{"compound": "β-Ga2O3", "system": "C_O, threefold (two tetrahedral Ga neighbors) O site, charge +4, C relaxed off the site, like an interstitial beside a vacancy, no free-carrier scattering, 1e20 defects/cm³, axes b < c < a", "method": "PBEsol (partly with r2SCAN force constants) + T-matrix and Boltzmann transport", "remark": "the same calculation in r2SCAN missed its lab check on dopants that give free carriers; the defect's scattering is probably a little low; rough, as an atom is too loosely held to be harmonic", "lattice thermal conductivity at 300 K (along a) [W/(m K)]": 6.04, "lattice thermal conductivity at 300 K (along b) [W/(m K)]": 9.84, "lattice thermal conductivity at 300 K (perpendicular to a and b) [W/(m K)]": 8.64}
{"compound": "4H-SiC", "space_group": "P63mc", "system": "Zn on Si's site, 4H polytype, hexagonal (h) Si site, neutral, 2 unpaired electrons, 1e20 defects/cm³", "method": "HSE06 (partly with r2SCAN force constants) + T-matrix and Boltzmann transport", "remark": "the same calculation in r2SCAN missed its lab check; leaves out scattering by the defect's spin or reorientation; rough, as its electronic state depends on the k-points", "lattice thermal conductivity at 300 K (perpendicular to c) [W/(m K)]": 175, "lattice thermal conductivity at 300 K (along c) [W/(m K)]": 157}
{"compound": "2H-AlN", "system": "Zn_i, defect charge +2, conc. 1E20 cm-3, w/o free-carrier scattering, directional avg.", "method": "PBEsol (partly with r2SCAN force constants) + T-matrix and Boltzmann transport", "remark": "the same calculation in r2SCAN missed its lab check on dopants that give free carriers; the defect's scattering is probably a little low", "lattice thermal conductivity at 300 K (with only the defect's force-constant change, as if it had no mass) [W/(m K)]": 153}
{"compound": "cubic GaAs", "system": "H_i, q = -1, defect density 1×10²⁰ cm⁻³, without phonon-carrier scattering", "method": "r2SCAN + T-matrix and Boltzmann transport", "remark": "this method missed its lab check on dopants that give free carriers; the defect's scattering is probably a little low", "lattice thermal conductivity at 300 K (free paths limited by boundaries to 20 nm) [W/(m K)]": 5.55, "lattice thermal conductivity at 300 K (free paths limited by boundaries to 100 nm) [W/(m K)]": 10.2, "lattice thermal conductivity at 300 K (free paths limited by boundaries to 1000 nm) [W/(m K)]": 16.5}
{"compound": "zincite (ZnO)", "system": "S_O, neutral charge state, isotropic average", "method": "PBEsol (partly with r2SCAN force constants) + T-matrix and Boltzmann transport", "remark": "the same calculation in r2SCAN missed its lab check", "lattice thermal conductivity at 300 K (1e17 defects/cm³) [W/(m K)]": 46.4, "lattice thermal conductivity at 300 K (1e18 defects/cm³) [W/(m K)]": 46.2, "lattice thermal conductivity at 300 K (1e19 defects/cm³) [W/(m K)]": 45.1, "lattice thermal conductivity at 300 K (1e20 defects/cm³) [W/(m K)]": 37.8, "lattice thermal conductivity at 300 K (1e21 defects/cm³) [W/(m K)]": 22.0}
{"compound": "diamond (C)", "system": "Li_i, q = +1, defect density 1×10²⁰ cm⁻³, without phonon-carrier scattering", "method": "r2SCAN + T-matrix and Boltzmann transport", "remark": "this method missed its lab check on dopants that give free carriers", "lattice thermal conductivity at 300 K (free paths limited by boundaries to 20 nm) [W/(m K)]": 68.6, "lattice thermal conductivity at 300 K (free paths limited by boundaries to 100 nm) [W/(m K)]": 223, "lattice thermal conductivity at 300 K (free paths limited by boundaries to 1000 nm) [W/(m K)]": 637}
{"compound": "BN", "space_group": "No. 216", "system": "Cl_N, 1 × 10²⁰ cm⁻³ defects in the +1 charge state, 1 unpaired electron each, excluding scattering by free carriers", "method": "HSE06 (partly with r2SCAN force constants) + T-matrix and Boltzmann transport", "remark": "the same calculation in r2SCAN missed its lab check on dopants that give free carriers; the defect's scattering is probably a little low; leaves out scattering by the defect's spin or reorientation", "lattice thermal conductivity at 300 K (with only the defect's force-constant change) [W/(m K)]": 579}
{"compound": "cubic InAs", "space_group": "No. 216", "system": "Be_In, q = -1, defect density 1×10²⁰ cm⁻³, without phonon-carrier scattering", "method": "HSE06 (partly with r2SCAN force constants) + T-matrix and Boltzmann transport", "remark": "the same calculation in r2SCAN missed its lab check on dopants that give free carriers", "lattice thermal conductivity at 300 K (with only the defect's mass change) [W/(m K)]": 21.1}
{"compound": "AlSb", "space_group": "No. 216", "system": "O_Sb, q = -1, O relaxed off-site, no electron–phonon scattering, defect density 1e20 cm⁻³", "method": "PBEsol (partly with r2SCAN force constants) + T-matrix and Boltzmann transport", "remark": "the same calculation in r2SCAN missed its lab check on dopants that give free carriers; the defect's scattering is probably a little low", "lattice thermal conductivity at 300 K (free paths limited by boundaries to 20 nm) [W/(m K)]": 2.92, "lattice thermal conductivity at 300 K (free paths limited by boundaries to 100 nm) [W/(m K)]": 4.74, "lattice thermal conductivity at 300 K (free paths limited by boundaries to 1000 nm) [W/(m K)]": 7.07}
{"compound": "zinc-blende BP", "system": "Sb_B, 1 × 10²⁰ cm⁻³ defects in the +1 charge state, 1 unpaired electron each, excluding scattering by free carriers", "method": "HSE06 (partly with r2SCAN force constants) + T-matrix and Boltzmann transport", "remark": "the same calculation in r2SCAN missed its lab check on dopants that give free carriers; leaves out scattering by the defect's spin or reorientation; from a small supercell, whose images affect the defect strongly", "lattice thermal conductivity at 300 K (free paths limited by boundaries to 20 nm) [W/(m K)]": 27.2, "lattice thermal conductivity at 300 K (free paths limited by boundaries to 100 nm) [W/(m K)]": 59.6, "lattice thermal conductivity at 300 K (free paths limited by boundaries to 1000 nm) [W/(m K)]": 93.3}
{"compound": "wurtzite GaN", "space_group": "No. 186", "system": "Sc_Ga, charge q = 0, n_def = 1×10²⁰ cm⁻³", "method": "HSE06 (partly with r2SCAN force constants) + T-matrix and Boltzmann transport", "remark": "the same calculation in r2SCAN missed its lab check; from a small supercell, whose images affect the defect strongly", "lattice thermal conductivity at 300 K (perpendicular to c) [W/(m K)]": 181, "lattice thermal conductivity at 300 K (along c) [W/(m K)]": 169}
{"compound": "ZnInGaO4", "space_group": "R3m", "system": "Li on Ga's site, ordered model, charge -2, no free-carrier scattering, averaged over directions", "method": "HSE06 (partly with r2SCAN force constants) + T-matrix and Boltzmann transport", "remark": "the same calculation in r2SCAN missed its lab check on dopants that give free carriers; the defect's scattering is probably a little low; the real, disordered material conducts heat much less well", "lattice thermal conductivity at 300 K (1e17 defects/cm³) [W/(m K)]": 25.4, "lattice thermal conductivity at 300 K (1e18 defects/cm³) [W/(m K)]": 25.3, "lattice thermal conductivity at 300 K (1e19 defects/cm³) [W/(m K)]": 24.8, "lattice thermal conductivity at 300 K (1e20 defects/cm³) [W/(m K)]": 21.6, "lattice thermal conductivity at 300 K (1e21 defects/cm³) [W/(m K)]": 12.9}